DFT results

the gas-phase reaction MoOF4 + SiH4 → Mo(O)HF3 + SiH3F / PBE0-D3(BJ) / magnitude of the transition state's imaginary frequency 284 cm-1 / Si-H distance in the transition state (breaking bond) 1.669 Å / Mo-F distance in the transition state (breaking bond) 2.097 Å / Mo-H distance in the transition state (forming bond) 1.900 Å / F-Si distance in the transition state (forming bond) 1.848 Å
clean a-HfO2, etch step PF3(g) → F (on 1 Hf) + PF2 (on 1 O) (PF3 breaking its P-F bond), 1.19 nm² cell / r²SCAN+rVV10 (remark: not checked against measurements; one patch of a glass that a learned potential made) / adsorption energy before reaction (negative if bound) -0.87 eV / reaction energy (from the separated reactants to the product) -2.16 eV
Cu2O(100) with 5.6 bridging OH/nm² (model of native copper oxide), reaction O-[C3H9Si]* + MoCl5 → O-MoCl4* + [C3H9Si]Cl at a full inhibitor layer of (dimethylamino)trimethylsilane (bound by SiMe3(NMe2) + H* → SiC3H9* + C2H7N; 2.8 per nm²), 1.43 nm² cell, gas at 10 Pa / transition-state theory on rev-vdW-DF2//r²SCAN+rVV10 (remark: not checked against measurements; an unconfirmed saddle; its electronic state is in doubt; the adsorbed precursor is ionized, so this holds only at about one per cell; with estimated vibrations) / log10 of the net rate per site in s⁻¹, ignoring competing reactions (250 °C) -21.6 / log10 of the net rate per site in s⁻¹, ignoring competing reactions (400 °C) -16.7 / log10 of the net rate per site in s⁻¹, ignoring competing reactions (550 °C) -13.6
amorphous SiOCN with 11 at.% H (Si40O40N18C10H14 model), reaction Si-N + NH3 → Si-NH2 + H-N of one molecule with one Si-N bond, at one 1.77 Å bond picked as typical, with the attacked Si bonded to 1 O and 3 N, and the leaving N to 3 Si at angles of 119° and 122° to the bond / rev-vdW-DF2 on r²SCAN+rVV10 geometries (remark: the same calculation in r2SCAN+rVV10 missed its lab check on reaction energies; the glass is a bond-switching model) / reaction energy (from the free gas and the empty glass, negative if favourable) 1.18 eV